initially bare TiN(100), then modified (added F: 1.4 per nm²), recoil ejection of TiF from the surface, kick along the outward normal to the group TiF as a whole, which has 5 Ti-N bonds to the surface and whose Ti lies 1.83 Å below the highest atom, 0.71 nm² cell at 0 K, one trajectory after a recoil of 8.762 eV
functional: r2SCAN molecular dynamics
potential energy gain after 149.82 fs: 7.79 eV

initially bare Ru(0001), then modified (added F: 4.0 per nm²), recoil ejection of F from the surface, kick along the outward normal to the F atom, which has 3 F-Ru bonds to the surface and lies 0.01 Å below the highest atom, 0.76 nm² cell at 0 K, one trajectory after a recoil of 4.32 eV
functional: r2SCAN molecular dynamics
remark: the fragment may still share charge with the slab where its flight was stopped
potential energy gain after 8.33 fs: 0.79 eV
potential energy gain after 18.15 fs: 1.98 eV
potential energy gain after 28.22 fs: 2.75 eV
potential energy gain after 43.21 fs: 3.24 eV
potential energy gain after 60.78 fs: 3.47 eV

H-terminated Si(100)-(2×1) (initially one H per dimer atom) with 1.7 H atoms per nm² replaced by I, recoil ejection of SiI from the surface, single trajectory, recoil energy 31.24 eV, whole SiI group kicked along the outward surface normal, 3 Si–Si bonds to the surface, group's Si atom 2.28 Å below the topmost atom, 1.18 nm² cell, 0 K
functional: r2SCAN molecular dynamics
potential energy gain after 62.64 fs: 7.91 eV
potential energy gain after 72.18 fs: 8.72 eV

clean W(110) surface, one impact of a neutral 50 eV Ar atom, θ = 0° from the surface normal, impact parameters b_1 = 1.57 Å and b_2 = 1.69 Å (both top-layer W), T_slab = 0 K, depth = 0 at the topmost host atom, negative above
functional: r2SCAN molecular dynamics
remark: one trajectory, not a mean
potential energy gain after 108.4 fs: 22.81 eV
potential energy gain after 153 fs: 28.09 eV
potential energy gain after 655.4 fs: 11.52 eV

reconstructed OH-terminated amorphous SiO2 after addition of HCl at 2.8 per nm², recoil ejection of Cl from the surface, kick along the outward normal to the Cl atom, which has no covalent bonds to the surface and lies 0.25 Å below the highest atom, 1.45 nm² cell at 0 K, one trajectory after a recoil of 1.915 eV
functional: r2SCAN molecular dynamics
remark: may be off, as the trajectory didn't conserve energy well; a learned potential made the glass
potential energy gain after 185.8 fs: 1.30 eV
potential energy gain after 233.8 fs: 1.43 eV

clean Mo(100) surface after addition of 1.3 F/nm², recoil ejection of MoF from the surface, 7.926 eV outward recoil normal to the surface applied to all of MoF including shared ligands, one trajectory, 9 Mo-Mo and 1 F-Mo bonds to the surface, Mo 1.69 Å below the highest atom, A = 0.79 nm², T = 0 K
functional: r2SCAN molecular dynamics
potential energy gain after 15.34 fs: 1.33 eV
potential energy gain after 31.83 fs: 2.78 eV
potential energy gain after 50.34 fs: 3.91 eV
potential energy gain after 73.02 fs: 4.89 eV
potential energy gain after 99.17 fs: 5.59 eV
potential energy gain after 127.81 fs: 6.12 eV

β-Si3N4(0001) slab carrying 6.0 OH and 6.0 NH per square nanometer, one impact of a neutral 25 eV Ar atom, θ_i = 0°, aimed at a spot 0.1 Å from the highest-lying Si atom, trajectory line 0.96 Å from O lying 1.2 Å above the top and 1.84 Å from H lying 1.1 Å above the top, T = 0 K, depth counted down from the host's highest atom, negative above it
functional: r2SCAN molecular dynamics
remark: the total energy wasn't well conserved; one trajectory, not a mean
potential energy gain after 161 fs: 8.35 eV
potential energy gain after 201.1 fs: 6.68 eV

clean Al(111) surface after addition of 4.8 F/nm², recoil ejection of F from the surface, single recoil event of 8.143 eV, outermost F knocked outward at 0° to the surface normal, 1 F-Al bond to the substrate, 0.83 nm² supercell at 0 K
functional: r2SCAN molecular dynamics
potential energy gain after 6.19 fs: 1.89 eV
potential energy gain after 13.65 fs: 3.88 eV
potential energy gain after 21.34 fs: 5.04 eV
potential energy gain after 32.72 fs: 5.89 eV
potential energy gain after 46.11 fs: 6.49 eV
potential energy gain after 58.33 fs: 6.58 eV

rearranged form of amorphous Al2O3 with F, then modified (O replaced by 2 F: 5.4 per nm²), recoil ejection of AlF from the surface, single trajectory, E_recoil = 13.33 eV, AlF with its bridging ligands kicked collectively along the outward normal, 1 Al–O + 3 Al–F + 1 F–Al bonds to the surface, Al depth 2.14 Å below the top atom, cell area 1.11 nm², 0 K
functional: r2SCAN molecular dynamics
remark: a learned potential made the glass
potential energy gain after 91.34 fs: 7.76 eV
potential energy gain after 117.52 fs: 7.13 eV
potential energy gain after 278.93 fs: 8.67 eV

monolayer of MoS2 with S replaced by F at 1.4 per nm², recoil ejection of MoF from the surface, outward-normal kick to the whole MoF group incl. shared ligands, 5 Mo-S and 2 F-Mo bonds to the surface, Mo 1.58 Å below the highest atom, 1.40 nm² cell, 0 K, one trajectory, 15.72 eV recoil
functional: r2SCAN molecular dynamics
potential energy gain after 109.09 fs: 9.31 eV
potential energy gain after 132.84 fs: 10.98 eV
potential energy gain after 158.99 fs: 11.79 eV
potential energy gain after 191.4 fs: 11.18 eV
potential energy gain after 230.63 fs: 12.12 eV
potential energy gain after 282.94 fs: 11.72 eV

hydroxylated monoclinic HfO2(-111) surface carrying 2.3 terminal and 2.3 bridging OH per nm², modified by F substitution of OH at 4.6 per nm², recoil ejection of HfF from the surface, single trajectory, E_recoil = 19.54 eV, HfF with its bridging ligands kicked collectively along the outward normal, 5 Hf–O + 1 Hf–F + 1 F–Hf bonds to the surface, Hf depth 1.19 Å below the top atom, cell area 1.31 nm², 0 K
functional: r2SCAN molecular dynamics
remark: may be off, as the trajectory didn't conserve energy well
potential energy gain after 147.75 fs: 11.36 eV
potential energy gain after 201.37 fs: 13.23 eV
potential energy gain after 270 fs: 14.31 eV

freestanding 1LG, recoil ejection of C from the surface, E_recoil = 21.82 eV, directed along the outward normal, on the topmost C (3 C–C bonds to the slab), A_cell = 3.91 nm², T = 0 K, single run
functional: r2SCAN molecular dynamics
potential energy gain after 36.93 fs: 17.32 eV
potential energy gain after 47.67 fs: 17.22 eV

Cl/Si0.5Ge0.5(100)-(2×1) at a coverage of 1 Cl per dimer atom, recoil ejection of SiCl from the surface, outward-normal kick to the whole SiCl group, 2 Si-Si and 1 Si-Ge bonds to the surface, Si 2.10 Å below the highest atom, 1.22 nm² cell, 0 K, one trajectory, 8.721 eV recoil
functional: r2SCAN molecular dynamics
potential energy gain after 10.03 fs: 0.89 eV
potential energy gain after 21 fs: 2.62 eV
potential energy gain after 35.45 fs: 4.50 eV
potential energy gain after 53.68 fs: 5.56 eV
potential energy gain after 72.28 fs: 5.76 eV
potential energy gain after 94.2 fs: 6.25 eV

initially bare Ge(100), with buckled dimers (p(2×2)), then modified (added O: 0.8 per nm²), recoil ejection of O from the surface, kick along the outward normal to the O atom, which has 2 O-Ge bonds to the surface and is outermost, 1.28 nm² cell at 0 K, one trajectory after a recoil of 7.036 eV
functional: r2SCAN molecular dynamics
potential energy gain after 82.37 fs: 5.57 eV

Pt(111), with a quarter layer of O in fcc hollows (2×2), recoil ejection of O from the surface, outermost surface O, 3-fold coordinated to Pt, one run after a 4.428 eV kick straight out along the normal, lateral cell area 1.07 nm², 0 K
functional: r2SCAN molecular dynamics
potential energy gain after 7.76 fs: 1.33 eV
potential energy gain after 18.26 fs: 3.07 eV
potential energy gain after 34.55 fs: 3.68 eV
potential energy gain after 55.55 fs: 3.82 eV

AlN(0001), with NH2 on three in four of the top Al atoms and NH3 on the rest, then modified (NH2 replaced by Cl: 1.0 per nm²), recoil ejection of Cl from the surface, individual trajectory of chlorine recoiling perpendicularly outward from 0.22 Å below the slab's highest atom, initial kinetic energy 6.736 eV, 1 Cl–Al bond to the surface, 0 K, 1.00 nm² cell
functional: r2SCAN molecular dynamics
potential energy gain after 8.78 fs: 0.48 eV
potential energy gain after 17.78 fs: 1.04 eV
potential energy gain after 26.78 fs: 1.51 eV
potential energy gain after 37.28 fs: 1.97 eV
potential energy gain after 46.28 fs: 2.28 eV
potential energy gain after 58.28 fs: 2.67 eV

bare hexagonal La2O3(0001), recoil ejection of O from the surface, outermost surface O, 3-fold coordinated to La, one run after a 10.56 eV kick straight out along the normal, lateral cell area 1.20 nm², 0 K
functional: r2SCAN molecular dynamics
potential energy gain after 4.83 fs: 0.71 eV
potential energy gain after 9.97 fs: 2.58 eV
potential energy gain after 14.81 fs: 4.46 eV
potential energy gain after 21.71 fs: 6.31 eV
potential energy gain after 30.02 fs: 7.29 eV
potential energy gain after 37.79 fs: 7.84 eV